| Compound | Space group | Case | Method | Result |
|---|---|---|---|---|
| Lu3Ru9Ge2B4 | P6/mmm | - | r2SCAN meta-GGA | bulk modulus B0 219 GPa |
| barium scandium uranium oxide Ba2ScUO6 | Fm-3m | - | HSE06 hybrid DFT | computed minimum direct band gap 3.94 eV |
| lutetium palladium silicide LuPd2Si | Pnma | - | r2SCAN meta-GGA | volume 16.9 Å3/atom |
| Na2Zn2Si2O7 | C2 | - | r2SCAN meta-GGA | formation enthalpy -2.38 eV per atom |
| intermetallic Gd3ZnGa2Al3 | P-62m | - | r2SCAN meta-GGA | ρ_calc 6.66 g cm⁻³; cohesive energy of the solid 3.91 eV per atom; DOS(EF) 0.446 per eV per atom |
| Li2SnSiS4 | I-42m | - | r2SCAN meta-GGA | formation enthalpy -1.00 eV per atom |
| potassium aluminum fluoride KAlF4 | P2/c | - | r2SCAN meta-GGA | formation enthalpy -3.59 eV per atom |
| As2S | I212121 | - | HSE06 hybrid DFT | computed energy band gap 0.69 eV |
| tetragonal LaBiOS2 | - | - | DFT (PBE) | magnetic moment per atom 0.00 μB per atom |
| europium iridium boride EuIr6B4 | P6/mmm | - | r2SCAN meta-GGA | bulk modulus B0 240 GPa |
| iridium boride IrB | I41md | - | DFT (PBE) | volume 10.7 Å3/atom |
| B2 YTl | - | without spin polarization | r2SCAN meta-GGA | formation enthalpy -0.46 eV per atom |
| SmPaO4 | I41/amd | - | r2SCAN meta-GGA | formation enthalpy -3.99 eV per atom |
| layered LiVO2 | R-3m | - | r²SCANh | largest atomic magnetic moment 1.48 μB; saturation magnetization 0.00 T; energy change from FM to the most stable non-FM ordering -63 meV per magnetic atom |
| CaAl2Si2-type BaCd2As2 | P-3m1 | - | r2SCAN meta-GGA | ρ_calc 6.14 g cm⁻³; decomposition energy (negative if stable) -87 meV atom⁻¹; cohesive energy of the solid 2.79 eV per atom |
| lithium copper tungsten oxide Li3CuWO5 | P-1 | - | r2SCAN meta-GGA | volume 9.4 Å3/atom |
| potassium zinc indium oxide KZn3InO5 | R3m | - | HSE06 hybrid DFT | computed energy band gap 2.85 eV |
| zirconium nickel sulfide ZrNi2S | P63/mmc | - | DFT (PBE) | magnetic moment per atom 0.00 μB per atom |
| europium yttrium oxide EuYO3 | P3m1 | - | DFT (PBEsol) | ΔE(f → empty bands) in the Hubbard-I limit 7.9 eV |
| lutetium iridium boride Lu5Ir3B | P63/mcm | - | r2SCAN meta-GGA | ρ_calc 13.92 g cm⁻³; decomposition energy (negative if stable) 277 meV atom⁻¹; cohesive energy of the solid 6.11 eV per atom; DOS(EF) 0.72 per eV per atom |
| CeFe8Ni4 | C2/m | - | r2SCAN meta-GGA | volume 12.9 Å3/atom |
| manganese hydride MnH2 | P41212 | - | r2SCAN meta-GGA | formation enthalpy 0.00 eV per atom |
| CuFeO2F | Pnma | - | r2SCAN meta-GGA | volume 10.7 Å3/atom |
| YScCu2Ga | P42/mnm | - | r2SCAN meta-GGA | volume 18.3 Å3/atom |
| Na5GaO4 | P-4m2 | - | r2SCAN meta-GGA | formation enthalpy -1.66 eV per atom |
| lithium indium oxide Li7In3O8 | P-3m1 | - | r2SCAN meta-GGA | formation enthalpy -1.89 eV per atom |
| rock-salt CaSe | Fm-3m | - | DD-r²SCANH with spin-orbit coupling | DD-r2SCANH minimum direct gap minus fundamental gap 1.07 eV |
| monazite-type CaSO4 | - | - | DD-r²SCANH | computed energy band gap 10.52 eV |
| sodium titanium bromide Na2TiBr6 | R-3 | - | HSE06 hybrid DFT | computed minimum direct band gap 2.65 eV |
| Li7N2Br | Cmmm | - | r²SCAN+rVV10 | volume 13.0 Å3/atom |
| Cu3BS3 | C2221 | - | HSE06 hybrid DFT | magnetic moment per atom 0.00 μB per atom |
| gadolinium tantalum boride GdTaB3 | P21/m | - | DFT (PBE) | ρ_calc 9.86 g cm⁻³; cohesive energy of the solid 6.73 eV per atom; DOS(EF) 0.37 per eV per atom |